First-principles data

In the lab, MgO (rocksalt, Fm-3m) shows an electron affinity of 0.85 eV (300 K). the (11-20) B4 MgO surface (t_film = 5.0 Å) was studied in DFT (r2SCAN), where its conduction band minimum below the vacuum level equals 2.20 eV. The point defect Pb_Ga (site 2 of 3) in monoclinic ordered Ga1.5Al0.5O3 in Cm (sublattice concentration 1/9) was studied in hybrid DFT (HSE06), where its theoretical energy separation between the highest filled and lowest empty states equals 0.668 eV and its largest local spin magnetic moment μ_spin equals 0.210 Bohr magnetons.